DFT results

HSE06 run on h-BN [P63/mmc], N on B's site, at the measured lattice, charge +1, spin 1/2, about D3h symmetry, nucleus: B with 3 N at 1.44 to 1.46 Å, 4.35 Å from the atom with the most spin, mean of 3 alike (remark: in a test radical the isotropic part was over 25% off the all-electron value) finished: isotropic ¹¹B hyperfine coupling a = -1.02 MHz, axial ¹¹B hyperfine coupling b (A∥ = a + 2b) = 0.33 MHz